DFT results

hydroxylated α-cristobalite SiO2(101) (single silanols, 4.9 OH/nm²), band of the Si-O stretch of O bonded to C and Si (mixed with the symmetric Si-C stretch of CH3 bonded to Si; one mode per cell) at the reacting site after the step O-H* + SiMe3(OEt) → O-SiMe2(OEt)* + CH4, 1.6 nm² surface cell
functional: DFT (PBEsol)
remark: not checked against measurements; the product may have lower forms
infrared intensity (per cell, field normal to the surface): 9.1 km/mol

interstitial H in amorphous Ga-Sn oxide (Ga:Sn = 1:1), mean over sites
functional: HISS
remark: a learned potential made the glass; not checked against measurements; leaves out levels buried in the valence band, so may be too shallow; some of its traps are shallow in r2SCAN, and may ionise in a larger cell
filled Kohn-Sham defect level relative to the conduction band minimum (charge -1, as a hydroxyl beside two trapped electrons): -1.44 eV

the gas-phase ligand exchange Co(Me-amd)2 + AlCl3 → Co(Me-amd)Cl + Al(Me-amd)Cl2, Me-amd: N,N'-dimethylacetamidinate
functional: PW6B95-D3(BJ)//ωB97X-D3(BJ)
remark: not checked against measurements
reaction enthalpy at 298 K: -108.7 kJ/mol

orthorhombic zirconium disilicide (ZrSi2) (Cmcm), Cl hopping between interstitial positions, Cl displacing Si from its lattice site at rest, top saddle point for migration within (010), 2 Zr + 8 Si neighbours, Si host atoms off their ideal sites
functional: r2SCAN meta-GGA
vibrational energy ħω of Cl in the fixed host (lowest of three modes): 16 meV
vibrational energy ħω of Cl in the fixed host (middle of three modes): 21 meV
vibrational energy ħω of Cl in the fixed host (highest of three modes): 38 meV

the aqueous cleavage of the Si-C bond of Si(OH)3-CH2F (a cluster model of a low-k film, as made or after a plasma) by water, 3 further explicit waters, in pure water, an alternative to the lowest path found, associative path
functional: PBE0-D3(BJ)/SMD//B3LYP-D4
remark: this method missed its lab check
Gibbs energy barrier at 25 °C (largest rise from the reactants or any minimum reached first): 175.5 kJ/mol

HfO2 (Pca21), Si on Hf's site next to interstitial O, charge -1, spin 1/2, about C1 symmetry, nucleus: O with 1 Si at 1.77 Å and 2 Hf at 2.15 to 2.34 Å, 2.48 Å from the atom with the most spin
functional: PBEsol on HSE06 geometries
remark: this charge is never the stable one; the electron may be partly the host's own
isotropic ¹⁷O hyperfine coupling a: -10.9 MHz
axial ¹⁷O hyperfine coupling b (A∥ = a + 2b): -7.68 MHz
quadrupole coupling eQVzz/h of ¹⁷O: -3.85 MHz
net spin on the atom (in its Voronoi cell): 0.048 electrons

hexagonal La2O3 (P-3m1), Zn on La's site, charge +1, spin 1, about Cs symmetry, nucleus: La with 7 O at 2.35 to 2.81 Å, 2.76 Å from the atom with the most spin, mean of 2 alike
functional: HSE06 hybrid DFT
remark: a lower, rearranged state exists
net spin on the atom (in its Voronoi cell): -0.005 electrons
net p spin on the atom (in its PAW sphere): -0.001 electrons
net d spin on the atom (in its PAW sphere): -0.002 electrons

aqueous oxidation of the Si-As bond of SiH2(OH)-AsH2 (a cluster model of arsenic-doped silicon) by H2SO5, 3 more explicit waters, c(etchant) = 1 mol/L, etchant preassembled, oxidation in multiple steps
functional: r²SCAN-D4/SMD//B3LYP-D4
remark: this method missed its lab check; the change with temperature is unreliable; B3LYP-D4 and ωB97M-V disagree, so the saddle may be misplaced
log10 of the Eyring rate per bond in s⁻¹ (80 °C, 1 mol/L of preassociated etchant): 5.5
log10 of the Eyring rate per bond in s⁻¹ (130 °C, 1 mol/L of preassociated etchant): 5.3